Computed values

Formula; Symmetry; System; Method; Closest Be–Be separation [Å]
beryllium; P6_3/mmc; (11-20) slab, 15.8 Å slab, with a stepped cut in a cell of 3.57 × 7.84 Å, for the Be atom 2.14 Å below the outermost atom; r²SCAN; 2.176